PBE predicts that the (010) Zr3CN2 surface (space group Immm) (thickness t = 9.3 Å) has a WF of 2.5 eV.

rev-vdW-DF2 predicts that the (001) NbW2Si6 surface (space group Fmmm) (thickness t = 20.5 Å) has a WF of 4.6 eV.

LDA predicts that a (100) thin film of TaWMo (around 8 Å in thickness, indices relative to the ordered structure's axes, outermost Mo exchanged for Re) has a WF of 3.9 eV.

LDA predicts that the (001) surface of Ni3Sn2Sb2 (space group C2/m) (5.1 Å film) has a WF of 4.5 eV.

optB88-vdW predicts that the (010) Hf2NiCu surface (space group Amm2) (thickness t = 8.1 Å) has a WF of 3.9 eV.

When Mg (P63/mmc) is measured, the work function is 3.6 eV (value at 0 K). PBE predicts that the (11-20) elemental magnesium surface (space group R-3m) (thickness t = 9.6 Å) has a WF of 3.6 eV.

PBE predicts that the (110) CuSnAs2 surface (space group I-42d) (thickness t = 4.1 Å) has a WF of 5.0 eV.

PBE+D3(BJ) predicts that an ultrathin sheet of VSnSe4 (space group P2/m) (1 layer thick) has a WF of 5.4 eV.

PBEsol predicts that the (10-10) AuCuSn2 surface (space group P-3m1) (thickness t = 7.3 Å) has a WF of 4.3 eV.

Experiment gives Pd (Fm-3m) a work function of 4.97 eV (after 1000 h outgassing at 900 K, photoelectric). PBEsol gives the (10-10) hcp palladium surface (thickness t = 14.1 Å) a WF of 5.3 eV.

PBEsol gives an ultrathin sheet of Si7C (remark: doubtful) a WF of 4.7 eV.

PBEsol gives the (010) HfNb2TiC4 surface (space group C2/m) (thickness t = 4.7 Å) a WF of 3.9 eV.

As measured, Bi (rhombohedral, R-3m) has a work function of 4.34 eV. LDA predicts that the (0001) elemental bismuth-I surface (thickness t = 15.5 Å) has a WF of 4.3 eV.

PBEsol gives the (11-20) surface of MgTiNi2Bi2 (space group R3m) (6.4 Å film) a WF of 4.3 eV.

Experiment gives WO2 (P21/c) a work function of 4.95 eV. PBE gives the (100) surface of rutile WO2 (space group P42/mnm) (12.5 Å film) a WF of 5.9 eV.

PBEsol predicts that the (11-20) PtNi2Si6 surface (space group P-3m1) (thickness t = 3.9 Å) has a WF of 4.5 eV.

In experiments on VO2 (P21/c), the work function is 4.81 eV. LDA gives the (001) rutile vanadium(IV) oxide surface (thickness t = 4.3 Å) a WF of 5.3 eV.

LDA predicts that the (101) AlIn surface (space group P4/mmm) (thickness t = 12.9 Å) has a WF of 4.2 eV.

PBE gives the (100) surface of MnPBr (space group Pca21) (8.8 Å film) (remark: not the ground state) a WF of 5.8 eV.

PBE+D3(BJ) predicts that a sheet of CeLaTe6 (space group Amm2) (1 layer) has a WF of 4.8 eV.

r2SCAN+SOC predicts that the (110) Mo6C5 surface (space group C2/m) (thickness t = 13.2 Å) has a WF of 3.9 eV.

PBE gives a (11-20) thin film of TiTaC (roughly 9 Å in thickness, outermost Ta sites occupied by V) a WF of 3.3 eV.

PBE gives the (11-20) AgZn3 surface (space group P-6m2) (thickness t = 8.6 Å) a WF of 4.2 eV.

PBE+D3(BJ) gives the (11-20) Si2CGe surface (space group R3m) (thickness t = 10.0 Å) a WF of 4.5 eV.